{"formula": "AlB3SbAs3", "sg": "No. 6", "xc": "LDA+SOC", "computed lowest direct band-gap energy E_dir [eV]": 0.458}